Formula & Symmetry & System & Functional & Remark & Result \\
\hline
Ca$_{4}$Bi$_{2}$Sb & I$\bar{4}$2d, #122 & In$_\text{Bi}$, 1-in-8 replacement & r²SCAN & doubtful: the result may have an error that comes from the set-up or the analysis & ⟨d$_{NN}$⟩ (dopant site, 8-fold coordination) 3.485 angstrom \\
Ba$_{2}$SrIn & P4/mmm, #123 & Sn$_\text{In}$, 25% Sn doping & r²SCAN & - & ⟨d$_{NN}$⟩ (dopant site, 8-fold coordination) 3.607 angstrom \\
Cr$_{2}$Mn$_{3}$Al & P4/mmm, #123 & vanadium-on-chromium substitution, 1-in-8 replacement & r²SCAN & doubtful: the cells may be in different spin or electronic states, so their differences needn't come from the stated change & ⟨d$_{NN}$⟩ (dopant site, 8-fold coordination) 2.419 angstrom \\
Ir$_{3}$NiB$_{3}$ & R$\bar{3}$, #148 & Se$_\text{B}$, 16.7% Se doping & r²SCAN & - & ⟨d$_{NN}$⟩ (dopant site, 8-fold coordination) 2.715 angstrom; ΔV$_{atom}$/V$_{atom}$ 10.51 % \\
Mn3Si & Fm-3m & Cu substituting for Mn (next to 8 Mn), 1 in 24 & r²SCAN & doubtful: the cells may be in different spin or electronic states, so their differences needn't come from the stated change & ⟨d$_{NN}$⟩ (dopant site, 8-fold coordination) 2.512 angstrom \\
potassium tetrafluoridobromate(III) (KBrF$_{4}$) & I4/mcm, #140 & Na$_\text{K}$, 1-in-4 replacement & r²SCAN & doubtful & ⟨d$_{NN}$⟩ (dopant site, 8-fold coordination) 2.553 angstrom \\
La2SiO5 & P21/c & Ti substituting for La (8-fold site), 1 in 8 & HSE & doubtful: the result may have an error that comes from the set-up or the analysis & ⟨d$_{NN}$⟩ (dopant site, 8-fold coordination) 2.409 angstrom \\
Ca$_{2}$FePbO$_{6}$ & P2$_{1}$/c, #14 & Li$_\text{Ca}$, 1-in-8 replacement & HSE & not the ground state; doubtful: the result may have an error that comes from the set-up or the analysis & ⟨d$_{NN}$⟩ (dopant site, 8-fold coordination) 2.558 angstrom \\
FeAl & Pm-3m & Cu substituting for Fe, 1 in 16 & r²SCAN & doubtful: the cells may differ in a second way, such as a distortion that only some of them made, so their differences needn't come from the stated change & ⟨d$_{NN}$⟩ (dopant site, 8-fold coordination) 2.564 angstrom \\
Li$_{8}$TeS$_{3}$ & Pm$\bar{3}$m, #221 & As$_\text{Te}$, 1-in-4 replacement & r²SCAN & doubtful & ⟨d$_{NN}$⟩ (dopant site, 8-fold coordination) 2.558 angstrom \\
Ca$_{2}$ScPd$_{4}$Ge$_{3}$ & P$\bar{4}$m2, #115 & Sb$_\text{Ge}$ (8-fold site), 6.67% Sb doping & r²SCAN & - & ⟨d$_{NN}$⟩ (dopant site, 8-fold coordination) 2.904 angstrom; ΔV$_{atom}$/V$_{atom}$ 0.923 % \\
two-layer pseudowollastonite (monocalcium silicate) & C2/c, #15 & Cu$_\text{Ca}$ (site 2 of 2), 1-in-6 replacement & r²SCAN & doubtful: the result may have an error that comes from the set-up or the analysis & ⟨d$_{NN}$⟩ (dopant site, 8-fold coordination) 2.546 angstrom \\